Computed values

GGA-PBEsol gives Ni diffusion along the Σ9 (114)[1-10] symmetric tilt grain boundary in bcc W (remark: the same calculation in r2SCAN missed its lab check; may depend on the cell's width) a Ni interstitial/interstitialcy migration energy, [22$\bar{1}$] direction of 4.29 eV. LC-ωPBE-D3(BJ)/SMD//B3LYP-D4 predicts that the aqueous cleavage of the B-N bond of B(OH)2-NHBH2 (a cluster model of boron nitride) by water (helped by H3PO4) (3 further explicit waters, etchant at 1 mol/L, associative path) (remark: this method missed its lab check) has a largest free energy barrier at 25 °C measured from the reactants or any preceding minimum of 74.3 kJ/mol and a log10 of the Eyring rate constant per bond (s⁻¹) at 25 °C and 1 M etchant of -0.2. r2SCAN meta-GGA predicts that polar orthorhombic (Pca21) HfO2 with Fe on 18.8% of the cation sites and compensating vacancies on 4.69% of the O sites (stress-free, one quasi-random Hf26Fe6O61 cell, uniform polarization reversal with the polar and spacer layers swapping roles) (remark: the same calculation in r2SCAN+rVV10 missed its lab check; an electronic state is unsure; real films switch at far lower fields) has an intrinsic coercive field from the maximum slope of the switching path, forward of 7.9 MV/cm and an intrinsic coercive field from the maximum slope of the switching path, backward of 5.7 MV/cm. r2SCAN+rVV10 predicts that Al-doped, O-deficient tetragonal Hf$_{0.5}$Zr$_{0.5}$O$_2$ (P42/nmc) with Al on 6.25% of cation sites and compensating vacancies on 1.56% of O sites (zero pressure, one Hf$_{15}$Zr$_{15}$Al$_2$O$_{63}$ SQS) (remark: the tetragonal cell is distorted, and is tetragonal only on average; the cell is held, and may deform if free) has a mean Z* of Al of 3.22 e, a mean Z* of Hf of 5.20 e, a mean Z* of Zr of 5.34 e and a mean Z* of O of -2.61 e. r2SCAN+rVV10 predicts that ZrO$_2$ (monoclinic, P21/c) (coherent with the (111) plane of the polar phase at +3% biaxial strain, in its own most stable orientation) has a unit-cell volume per cation site of 34.38 Å3 and a σ$_∥$ (mean in-plane stress, tensile positive) of 1.0 GPa. transition-state theory with Eckart tunneling on ωB97M-V//ωB97X-D3(BJ) predicts that the gas-phase reaction Si(CH3)3(OCH3) + Si(OCH3)(OSiH3)3 → Si(CH3)3(OSi(OSiH3)3) + CH3OCH3 (second reactant: a molecular model of a methoxy group; surface modeled: silica) (remark: not checked against measurements) has a log10 per-collision reaction probability (HPL, 100 °C) of -50.0, a log10 per-collision reaction probability (HPL, 200 °C) of -41.2, a log10 per-collision reaction probability (HPL, 300 °C) of -35.4 and a log10 per-collision reaction probability (HPL, 400 °C) of -31.3. LAK on r2SCAN geometries predicts that an O atom (bonded to 2 In and 2 Ga; 3.74 Å from the defect) at an O vacancy holding one H (charge +1; as H on metal; the missing O was bonded to 1 In, 1 Ga and 1 Zn; nearest metals Ga at 1.7 Å, Zn at 1.9 Å, In at 2.9 Å, Zn at 3.5 Å and Ga at 3.5 Å) in amorphous InGaZnO_x (In/Ga/Zn molar ratio 1/2/1) (remark: such values missed their lab check; a learned potential made the glass; includes a lasting rearrangement of the glass) has a C_Q (e²qQ/h) of ¹⁷O of 2.18 MHz. ωB97M-V//ωB97X-D3(BJ) predicts that the gas-phase dissociative ionization e⁻ + tBuCOOH → (CH3)3CCO2⁺ (as loosely held pieces) + H + 2 e⁻ (parent molecule: pivalic acid) has a 0 K thermochemical threshold energy of 10.22 eV.